First-principles data

bare Ir(111), ordered monolayer of the carboxylic acid C7HF5O2 (R-COOH → RCOO* + ½ H2, R = pentafluorophenyl), 3.14 molecules per nm², 2 per cell; BEEF-vdW on rev-vdW-DF2 geometries (remark: not checked against measurements; a thicker slab probably binds a little more strongly); SAM formation energy per molecule vs the unfunctionalized surface and gas-phase precursor (negative if exothermic): -0.75 eV
pristine Cu(110), ordered monolayer of the carboxylic acid C11H5F17O2 (R-COOH → RCOO* + ½ H2, R = 1H,1H,2H,2H-perfluorodecyl), 3.72 molecules per nm², 2 per cell; optB88-vdW on rev-vdW-DF2 geometries (remark: not checked against measurements; a thicker slab binds a little more weakly); SAM formation energy per molecule vs the unfunctionalized surface and gas-phase precursor (negative if exothermic): -2.25 eV
pristine Ag(111), ordered monolayer of the thiol C7H8S (R-SH → RS* + ½ H2, R = benzyl), 4.63 molecules per nm², 2 per cell; r2SCAN+rVV10 on rev-vdW-DF2 geometries (remark: not checked against measurements; without the metal adatoms that real thiolates bind); SAM formation energy per molecule vs the unfunctionalized surface and gas-phase precursor (negative if exothermic): -1.33 eV
pristine Ta(110), ordered monolayer of the carboxylic acid C13H10O2 (R-COOH → RCOO* + ½ H2, R = biphenyl-4-yl), 3.72 molecules per nm², 2 per cell; optB88-vdW on rev-vdW-DF2 geometries (remark: not checked against measurements; a carboxylate has bent over, and binds through its carbon too); SAM formation energy per molecule vs the unfunctionalized surface and gas-phase precursor (negative if exothermic): -4.26 eV
bare anatase TiO2(101), ordered monolayer of the thiol C6H6S (R-SH → RS* + H*, R = phenyl, H* on a surface anion), 5.17 molecules per nm², 2 per cell; r2SCAN+rVV10 on rev-vdW-DF2 geometries (remark: not checked against measurements; not every molecule is bonded to the surface; protons moved, so the layer isn't quite the equation's product); SAM formation energy per molecule vs the unfunctionalized surface and gas-phase precursor (negative if exothermic): -0.88 eV
bare CoSi2(111), ending in a Si-Co-Si trilayer, ordered monolayer of the amine C6H7N (R-NH2 → RNH2*, R = phenyl), 3.28 molecules per nm², 2 per cell; BEEF-vdW on rev-vdW-DF2 geometries (remark: not checked against measurements; not every molecule is bonded to the surface); SAM formation energy per molecule vs the unfunctionalized surface and gas-phase precursor (negative if exothermic): -0.74 eV
clean RuAl(110), ordered monolayer of the carboxylic acid C12H25NO2 (R-COOH → RCOO* + ½ H2, R = 11-aminoundecyl), 5.32 molecules per nm², 2 per cell; rev-vdW-DF2 (remark: not checked against measurements; r2SCAN+rVV10's magnetism here may be an artefact); SAM formation energy per molecule vs the unfunctionalized surface and gas-phase precursor (negative if exothermic): -2.36 eV; areal reaction energy ΔE/A (uncoated surface and gas as reference, ΔE < 0 favorable): -12.5 eV/nm²; surface work function prior to functionalisation: 4.94 eV
clean monoclinic HfO₂(001), ordered monolayer of the carboxylic acid C13H23F3O2 (R-COOH → RCOO* + H*, R = 12,12,12-trifluorododecyl, H* on a surface anion), 2.53 molecules per nm², 2 per cell; rev-vdW-DF2 (remark: not checked against measurements; the surface may rebuild to a lower form; includes a rearrangement of the surface); SAM formation energy per molecule vs the unfunctionalized surface and gas-phase precursor (negative if exothermic): -3.47 eV; areal reaction energy ΔE/A (uncoated surface and gas as reference, ΔE < 0 favorable): -8.8 eV/nm²
bare Ni(111), ordered monolayer of the phosphonic acid C12H24F3O3P (R-PO(OH)2 → RPO3H* + ½ H2, R = 12,12,12-trifluorododecyl), 3.85 molecules per nm², 1 per cell; r2SCAN+rVV10 on rev-vdW-DF2 geometries (remark: not checked against measurements); SAM formation energy per molecule vs the unfunctionalized surface and gas-phase precursor (negative if exothermic): -2.80 eV; surface work function prior to functionalisation: 5.00 eV
pristine Co(0001), ordered monolayer of the alcohol C18H38O (R-OH → RO* + ½ H2, R = octadecyl), 4.76 molecules per nm², 1 per cell; optB88-vdW on rev-vdW-DF2 geometries (remark: not checked against measurements); SAM formation energy per molecule vs the unfunctionalized surface and gas-phase precursor (negative if exothermic): -2.91 eV
clean Ta-terminated θ-TaN(0001), ordered monolayer of the carboxylic acid C5H10O2 (R-COOH → RCOO* + ½ H2, R = butyl), 3.84 molecules per nm², 2 per cell; r2SCAN+rVV10 on rev-vdW-DF2 geometries (remark: not checked against measurements; the uncoated surface has a lower, rebuilt form; a carboxylate has bent over, and binds through its carbon too); SAM formation energy per molecule vs the unfunctionalized surface and gas-phase precursor (negative if exothermic): -3.83 eV
pristine Au(111), ordered monolayer of the alcohol C8H18O (R-OH → RO* + ½ H2, R = octyl), 4.58 molecules per nm², 1 per cell; r2SCAN+rVV10 on rev-vdW-DF2 geometries (remark: not checked against measurements; without the herringbone reconstruction); SAM formation energy per molecule vs the unfunctionalized surface and gas-phase precursor (negative if exothermic): 0.19 eV; surface work function prior to functionalisation: 5.25 eV
clean AlN(10-10), ordered monolayer of the phosphonic acid C12H27O3P (R-PO(OH)2 → RPO3H* + H*, R = dodecyl, H* on a surface anion), 2.59 molecules per nm², 2 per cell; optB88-vdW on rev-vdW-DF2 geometries (remark: not checked against measurements; protons moved, so the layer isn't quite the equation's product); SAM formation energy per molecule vs the unfunctionalized surface and gas-phase precursor (negative if exothermic): -7.87 eV
pristine Pd(111), ordered monolayer of the phosphonic acid C10H6F17O3P (R-PO(OH)2 → RPO3H* + ½ H2, R = 1H,1H,2H,2H-perfluorodecyl), 3.81 molecules per nm², 1 per cell; r2SCAN+rVV10 on rev-vdW-DF2 geometries (remark: not checked against measurements; r2SCAN+rVV10's magnetism here may be an artefact); SAM formation energy per molecule vs the unfunctionalized surface and gas-phase precursor (negative if exothermic): -2.05 eV; surface work function prior to functionalisation: 5.33 eV
pristine Al(111), ordered monolayer of the phosphonic acid C6H7O3P (R-PO(OH)2 → RPO3H* + ½ H2, R = phenyl), 3.63 molecules per nm², 1 per cell; BEEF-vdW on rev-vdW-DF2 geometries (remark: not checked against measurements; a thicker slab binds a little more weakly); SAM formation energy per molecule vs the unfunctionalized surface and gas-phase precursor (negative if exothermic): -2.56 eV
bare β-Ga2O3(010), ordered monolayer of the thiol C10H5F17S (R-SH → RS* + H*, R = 1H,1H,2H,2H-perfluorodecyl, H* on a surface anion), 2.91 molecules per nm², 2 per cell; r2SCAN+rVV10 on rev-vdW-DF2 geometries (remark: not checked against measurements; the uncoated surface has a lower, rebuilt form); SAM formation energy per molecule vs the unfunctionalized surface and gas-phase precursor (negative if exothermic): -3.39 eV